{"compound": "Zn3GaB6PO12", "space_group": "R3m", "method": "r2SCAN meta-GGA", "centre wavenumber of the strongest Raman band [cm⁻¹]": 178, "area percentage of the strongest Raman peak": 11, "scattering efficiency of the strongest Raman line [×10⁻⁹ per cm per sr]": 9.9, "Raman efficiency (total) [×10⁻⁹ per cm per sr]": 88, "Tr(ε_∞)/3": 3.49}
{"compound": "YBiV2O8", "space_group": "No. 119", "method": "r2SCAN meta-GGA", "centre wavenumber of the strongest Raman band [cm⁻¹]": 893, "area percentage of the strongest Raman peak": 36, "scattering efficiency of the strongest Raman line [×10⁻⁹ per cm per sr]": 730, "Raman efficiency (total) [×10⁻⁹ per cm per sr]": 2000, "Tr(ε_∞)/3": 4.66}
{"compound": "BaSn2O3", "space_group": "C2", "method": "r2SCAN meta-GGA", "centre wavenumber of the strongest Raman band [cm⁻¹]": 50, "area percentage of the strongest Raman peak": 24, "scattering efficiency of the strongest Raman line [×10⁻⁹ per cm per sr]": 1000, "Raman efficiency (total) [×10⁻⁹ per cm per sr]": 4100, "Tr(ε_∞)/3": 4.98}
{"compound": "silica (SiO2)", "space_group": "No. 9", "measured": "SiO2 (amorphous): electronic permittivity 2.15 (high-frequency dielectric constant)", "method": "r2SCAN meta-GGA", "centre wavenumber of the strongest Raman band [cm⁻¹]": 236, "area percentage of the strongest Raman peak": 29, "scattering efficiency of the strongest Raman line [×10⁻⁹ per cm per sr]": 16, "Raman efficiency (total) [×10⁻⁹ per cm per sr]": 56, "Tr(ε_∞)/3": 2.14}
{"compound": "chalcopyrite CaGeN2", "method": "r2SCAN meta-GGA", "centre wavenumber of the strongest Raman band [cm⁻¹]": 541, "area percentage of the strongest Raman peak": 63, "scattering efficiency of the strongest Raman line [×10⁻⁹ per cm per sr]": 290, "Raman efficiency (total) [×10⁻⁹ per cm per sr]": 460, "Tr(ε_∞)/3": 5.19}
{"compound": "potassium strontium carbonate fluoride (KSr(CO3)F)", "space_group": "No. 187", "method": "r2SCAN meta-GGA", "centre wavenumber of the strongest Raman band [cm⁻¹]": 104, "area percentage of the strongest Raman peak": 76, "scattering efficiency of the strongest Raman line [×10⁻⁹ per cm per sr]": 110, "Raman efficiency (total) [×10⁻⁹ per cm per sr]": 140, "Tr(ε_∞)/3": 2.25}
{"compound": "BaBAsO5", "space_group": "No. 152", "method": "r2SCAN meta-GGA", "centre wavenumber of the strongest Raman band [cm⁻¹]": 863, "area percentage of the strongest Raman peak": 33, "scattering efficiency of the strongest Raman line [×10⁻⁹ per cm per sr]": 120, "Raman efficiency (total) [×10⁻⁹ per cm per sr]": 350, "Tr(ε_∞)/3": 2.94}
{"compound": "δ-tungsten mononitride", "space_group": "No. 187", "method": "r2SCAN meta-GGA", "centre wavenumber of the strongest Raman band [cm⁻¹]": 458}
{"compound": "magnesium sulfide (MgS)", "space_group": "No. 160", "measured": "MgS (rock salt, Fm-3m): electronic permittivity 5.1", "method": "r2SCAN meta-GGA", "centre wavenumber of the strongest Raman band [cm⁻¹]": 330, "area percentage of the strongest Raman peak": 29, "scattering efficiency of the strongest Raman line [×10⁻⁹ per cm per sr]": 8.1, "Raman efficiency (total) [×10⁻⁹ per cm per sr]": 28, "Tr(ε_∞)/3": 3.76}
{"compound": "Ag2TiTeO6", "space_group": "No. 146", "method": "r2SCAN meta-GGA", "centre wavenumber of the strongest Raman band [cm⁻¹]": 643, "area percentage of the strongest Raman peak": 49, "scattering efficiency of the strongest Raman line [×10⁻⁹ per cm per sr]": 2600, "Raman efficiency (total) [×10⁻⁹ per cm per sr]": 5300, "Tr(ε_∞)/3": 5.12}
{"compound": "ZnAlPS", "space_group": "No. 160", "method": "r2SCAN meta-GGA", "centre wavenumber of the strongest Raman band [cm⁻¹]": 245, "area percentage of the strongest Raman peak": 32, "scattering efficiency of the strongest Raman line [×10⁻⁹ per cm per sr]": 69, "Raman efficiency (total) [×10⁻⁹ per cm per sr]": 220, "Tr(ε_∞)/3": 6.34}
{"compound": "Mo2SeS3", "space_group": "No. 187", "method": "r²SCAN+rVV10 and r²SCAN", "centre wavenumber of the strongest Raman band [cm⁻¹]": 413, "area percentage of the strongest Raman peak": 28, "scattering efficiency of the strongest Raman line [×10⁻⁹ per cm per sr]": 1600, "Raman efficiency (total) [×10⁻⁹ per cm per sr]": 5500, "Tr(ε_∞)/3": 12.13}
{"compound": "Mg2SnGeP4", "space_group": "No. 82", "method": "r2SCAN meta-GGA", "centre wavenumber of the strongest Raman band [cm⁻¹]": 303, "area percentage of the strongest Raman peak": 34, "scattering efficiency of the strongest Raman line [×10⁻⁹ per cm per sr]": 1500, "Raman efficiency (total) [×10⁻⁹ per cm per sr]": 4300, "Tr(ε_∞)/3": 8.27}
{"compound": "WMo2Se6", "space_group": "No. 156", "method": "r²SCAN+rVV10 and r²SCAN", "centre wavenumber of the strongest Raman band [cm⁻¹]": 246, "area percentage of the strongest Raman peak": 37, "scattering efficiency of the strongest Raman line [×10⁻⁹ per cm per sr]": 1300, "Raman efficiency (total) [×10⁻⁹ per cm per sr]": 3500, "Tr(ε_∞)/3": 11.86}
{"compound": "ZnBeS2", "space_group": "No. 31", "method": "r2SCAN meta-GGA", "centre wavenumber of the strongest Raman band [cm⁻¹]": 279, "area percentage of the strongest Raman peak": 34, "scattering efficiency of the strongest Raman line [×10⁻⁹ per cm per sr]": 81, "Raman efficiency (total) [×10⁻⁹ per cm per sr]": 240, "Tr(ε_∞)/3": 5.22}
{"compound": "CuPt-type InGaP2", "method": "r2SCAN meta-GGA", "centre wavenumber of the strongest Raman band [cm⁻¹]": 313, "area percentage of the strongest Raman peak": 28, "scattering efficiency of the strongest Raman line [×10⁻⁹ per cm per sr]": 640, "Raman efficiency (total) [×10⁻⁹ per cm per sr]": 2300, "Tr(ε_∞)/3": 9.71}